{"compound": "M-phase (P21/c) Hf₀.₅Zr₀.₅O₂ (010) film with 6 layers of metal ions and vacuum on both sides", "system": "clean slab, biaxial strain ε = -3%, Hf planes alternating with Zr planes", "method": "HSE06 on r²SCAN+rVV10 geometries", "remark": "this method missed its lab check; the k-mesh can miss a band edge", "ionization energy from the bulk VBM at the surface with the higher vacuum level [eV]": 9.15, "bulk-referenced ionization potential on the side with the lower vacuum level [eV]": 9.11}
{"compound": "silicon", "system": "complex of C at a substitutional site and the vacancy (C_Si–V_Si), total spin moment of 1 μB in the -1 charge state and 0 μB in the -2 charge state", "method": "r²SCAN", "remark": "the spin is unsure; one charge would lose its carrier to a band; such values missed their lab check", "free-to-bound emission linewidth at 0 K (hole capture in charge state -2) [eV]": 0.04}